Simulation summary

HSE06 ΔSCF on r2SCAN geometries gives a Ga atom (with a share of the trapped electrons; neighbours O at 1.85, 1.88 and 1.91 Å; nearest metal Ga at 2.48 Å; 3.45 Å from the defect) at interstitial H (charge -1; as a hydroxyl; nearest metals Ga at 2.6 Å, Zn at 2.7 Å, Ga at 3.1 Å, Ga at 3.2 Å and Ga at 3.3 Å) in a-Ga-Zn-O (cation ratio Ga:Zn = 5:1) (remark: not checked against measurements; a learned potential made the glass; metals trap two of the electrons, and in HSE06 such forms are almost never as stable as charge +1; includes a lasting rearrangement of the glass; without the cell's charged background, about 0.2 eV higher per unit of positive charge) a Ga 2p core-level binding energy shift relative to the Ga average in the defect-free film of -0.56 eV. LAK ΔSCF on r2SCAN geometries predicts that a Ga atom (neighbours O at 1.87, 1.90, 1.94 and 1.99 Å; H at 1.69 Å; nearest metal In at 3.10 Å; 1.69 Å from the defect) at interstitial H (charge -1; as H on metal; nearest metals Ga at 1.7 Å, In at 2.0 Å, In at 2.7 Å, Ga at 3.0 Å and In at 3.6 Å) in amorphous In-Ga oxide (In:Ga = 1:1) (remark: not checked against measurements; a learned potential made the glass; usually not the lowest form at this charge; without the cell's charged background, about 0.2 eV higher per unit of positive charge) has a Ga 2p core-level binding energy shift relative to the Ga average in the defect-free film of -0.60 eV. r2SCAN ΔSCF gives a Ga atom (neighbours O at 1.89, 1.92, 1.98, 2.00 and 2.01 Å; nearest metal Ga at 2.93 Å; 3.21 Å from the defect) at interstitial H (charge +1; as a hydroxyl; nearest metals Ga at 2.4 Å, Ga at 2.5 Å, Ga at 2.6 Å, Ga at 2.7 Å and Ga at 3.2 Å) in amorphous Ga2O3 (remark: not checked against measurements; a learned potential made the glass; without the cell's charged background, about 0.2 eV higher per unit of positive charge) a Ga 2p core-level binding energy shift relative to the Ga average in the defect-free film of 0.16 eV. HSE06 ΔSCF on r2SCAN geometries predicts that a Ga atom (with a share of the trapped electrons; neighbours O at 1.87, 1.88 and 1.98 Å; nearest metal Ga at 2.53 Å; 1.46 Å from the defect) at an O vacancy (charge 0; the missing O was bonded to 2 Ga and 1 Zn; nearest metals Ga at 1.4 Å, Ga at 1.5 Å, Zn at 2.8 Å, In at 2.9 Å and In at 3.4 Å) in am-InGaZnO4 (remark: not checked against measurements; a learned potential made the glass; includes a lasting rearrangement of the glass) has a Ga 2p core-level binding energy shift relative to the Ga average in the defect-free film of -0.47 eV. LAK ΔSCF on r2SCAN geometries gives a Ga atom (neighbours O at 1.84, 1.85, 1.88 and 1.90 Å; nearest metal Zn at 2.89 Å; 3.3 Å from the defect) at an O vacancy (charge +2; the missing O was bonded to 2 In, 1 Ga and 1 Zn; nearest metals Zn at 1.9 Å, Ga at 2.0 Å, In at 2.4 Å, In at 2.6 Å and Ga at 3.3 Å) in amorphous InGaZnO_x (In/Ga/Zn molar ratio 2/1/2) (remark: not checked against measurements; a learned potential made the glass; without the cell's charged background, about 0.2 eV higher per unit of positive charge) a Ga 2p core-level binding energy shift relative to the Ga average in the defect-free film of 0.38 eV. r2SCAN ΔSCF gives the nearest metal to an H on metal at an O vacancy holding one H (charge +1) in amorphous InGaZnO_x (In/Ga/Zn molar ratio 1/2/1) (remark: not checked against measurements; a learned potential made the glass; without the cell's charged background, about 0.2 eV higher per unit of positive charge; some sites include a lasting rearrangement of the glass) a site-averaged Ga 2p CLS (8 Ga sites, site BE minus mean Ga BE in the defect-free film) of 0.00 eV, a minimum Ga 2p core-level binding-energy shift over 8 Ga sites (relative to the Ga mean in the defect-free film) of -0.33 eV and a Ga 2p core-level binding energy shift relative to the Ga average in the defect-free film (maximum over 8 sites where the atom is Ga) of 0.19 eV. LAK ΔSCF on r2SCAN geometries gives a random atom in amorphous InGaZnO_x (In/Ga/Zn molar ratio 3/1/2) (defect-free) (remark: not checked against measurements; a learned potential made the glass) a ΔEB(Ga 2p) relative to the Ga average in the defect-free film (mean of 14 sites) of -0.03 eV, a Ga 2p chemical shift with respect to the average Ga 2p binding energy in the defect-free film, lowest of 14 sites of -0.30 eV, a maximum ΔEB(Ga 2p) over 14 sites, referenced to the mean for Ga in the defect-free film of 0.30 eV, a 1σ spread of the Ga 2p core-level binding-energy shift over 14 sites of 0.17 eV, an avg. ΔBE(Ga 2p) (9 sites bonded to 4 O, vs. mean Ga BE of the defect-free film) of 0.02 eV and an avg. ΔBE(Ga 2p) (5 sites bonded to 5 O, vs. mean Ga BE of the defect-free film) of -0.11 eV. LAK ΔSCF on r2SCAN geometries gives a Ga atom (with a share of the trapped electrons; neighbours O at 1.84, 1.87 and 1.93 Å; nearest metal Ga at 2.37 Å; 5.21 Å from the defect) at an O vacancy holding one H (charge -1; as H on metal; the missing O was bonded to 1 Ga and 3 Zn; nearest metals Ga at 1.8 Å, Zn at 1.9 Å, Zn at 2.2 Å, Zn at 2.6 Å and Zn at 3.3 Å) in amorphous InGaZnO_x (In/Ga/Zn molar ratio 1/3/6) (remark: not checked against measurements; a learned potential made the glass; metals trap two of the electrons, and in HSE06 such forms are almost never as stable as charge +1; without the cell's charged background, about 0.2 eV higher per unit of positive charge) a Ga 2p core-level binding energy shift relative to the Ga average in the defect-free film of -0.58 eV. r2SCAN ΔSCF gives a Ga atom (with a share of the trapped electrons; neighbours O at 1.95, 1.98 and 2.02 Å; nearest metal In at 2.84 Å; 4.28 Å from the defect) at an O vacancy holding one H (charge -1; as H on metal; the missing O was bonded to 1 In and 2 Ga; nearest metals Ga at 1.6 Å, Ga at 2.2 Å, In at 2.5 Å, Ga at 2.7 Å and Ga at 3.5 Å) in amorphous InGaZnO_x (In/Ga/Zn molar ratio 2/3/1) (remark: not checked against measurements; a learned potential made the glass; it may ionize in a larger cell; metals trap two of the electrons, and in HSE06 such forms are almost never as stable as charge +1; without the cell's charged background, about 0.2 eV higher per unit of positive charge) a Ga 2p core-level binding energy shift relative to the Ga average in the defect-free film of -0.63 eV. HSE06 ΔSCF gives a Ga atom (bonded to 3 As at 2.43 to 2.46 Å; 0.0 Å from the defect's centre; 1.3 Å into the In0.5Ga0.5As from the interface) at a Ga dangling bond (backed by three As) (charge +1; 1.3 Å into the In0.5Ga0.5As from the interface) in a stack of Al2O3 layer on the (110) surface of In0.5Ga0.5As (remark: atoms' shifts narrowly missed their lab check; one small model of the interface; the alloy is an ordered stand-in) a Ga 2p XPS peak shift towards higher binding energy from the mean peak position inside defect-free In0.5Ga0.5As of 0.73 eV. HSE06 ΔSCF on r2SCAN geometries predicts that a Ga atom (neighbours O at 1.84, 1.86, 1.91, 1.99 and 2.13 Å; nearest metal Ga at 2.95 Å) in amorphous InGaZnO_x (In/Ga/Zn molar ratio 3/1/1) (pristine structure from quench run 1) (remark: not checked against measurements; a learned potential made the glass) has a Ga 2p core-level binding energy shift relative to the Ga average in the defect-free film of -0.19 eV. LAK ΔSCF on r2SCAN geometries predicts that a random atom in amorphous InGaZnO_x (In/Ga/Zn molar ratio 2/1/3) (defect-free) (remark: not checked against measurements; a learned potential made the glass) has a ΔEB(Ga 2p) relative to the Ga average in the defect-free film (mean of 4 sites) of 0.05 eV, a Ga 2p chemical shift with respect to the average Ga 2p binding energy in the defect-free film, lowest of 4 sites of -0.11 eV, a maximum ΔEB(Ga 2p) over 4 sites, referenced to the mean for Ga in the defect-free film of 0.17 eV, a 1σ spread of the Ga 2p core-level binding-energy shift over 4 sites of 0.12 eV, a ΔEB(In 3d) relative to the In average in the defect-free film (mean of 4 sites) of 0.11 eV and an In 3d chemical shift with respect to the average In 3d binding energy in the defect-free film, lowest of 4 sites of -0.23 eV.